Calculated properties

Q: What does RPBE at r2SCAN's lattice give for hydrogen at an interstitial site next to substitutional nitrogen on the oxygen site in cubic yttria (q = 0, point group C1)?
A: The distance H···O (to the nearest acceptor that the defect's H faces) is 2.161 Å and the bond length N-H (at the defect) is 1.038 Å.